Computed values

DD-PBE0 on HSE06 geometries gives an interstitial Hf atom (Hf_i) in Si (charge +1, spin 3/2, about Td symmetry, nucleus: Si with 4 Si at 2.34 to 2.46 Å and 1 Hf at 2.80 Å, 2.8 Å from the atom with the most spin, mean of 6 alike) a Voronoi spin population of the atom of 0.143 electrons.